Calculations on HgLiPO₄ in #113 with r²SCAN+rVV10 yield a rms displacement along one axis at 298 K (Li) of 0.115 Å, a rms displacement along one axis at 298 K (Hg) of 0.099 Å, a rms displacement along one axis at 298 K (P) of 0.085 Å and a rms displacement along one axis at 298 K (O) of 0.111 Å.